DFT results

trimethylsilylated α-cristobalite SiO$_{2}$(101) (2.4 OSiMe3/nm², 2.4 OH/nm²), C atom (in C2H2; bonded to H and C, and to C of the surface) of reacted C2H2 (turned into C3H5 (with CH3 from the slab, on Si)), coverage 0.61 per nm² | r2SCAN ΔSCF on r2SCAN+rVV10 geometries (remark: its lab check passed, but had no case like this; one of several forms of this termination; other products may be lower) | core-level C 1s binding energy (from the vacuum level of the adsorbate-free surface, calibrated to one measured line): 289.27 eV
amorphous In-Ga-Zn oxide (In:Ga:Zn = 1:3:6), Ga atom (bonded to 4 O at 1.77 to 1.89 Å), defect-free, quenched sample 6 | LAK on r2SCAN geometries (remark: such values missed their lab check; a learned potential made the glass) | quadrupole coupling C_Q of ⁷¹Ga: -19.4 MHz
otherwise hydrogen-terminated Ge(110) surface, reaction SiH2Br2(g) → SiH2Br* + Br* (dissociative adsorption) at two bonded surface atoms (bare Ge and bare Ge), 1.36 nm² cell | rev-vdW-DF2//r2SCAN+rVV10 (remark: not checked against measurements) | adsorption energy before reaction (negative if bound): -0.37 eV | reaction energy (from the separated reactants to the product): -1.47 eV
outward B diffusion at the Si-terminated (112) surface of tetragonal WSi$_{2}$, 1.2 B atoms/nm², from its most stable site up to 2.15 Å deep to that on the surface | RPBE on rescaled rev-vdW-DF2 geometries (remark: not checked against measurements) | overall barrier (without zero-point energy): 0.72 eV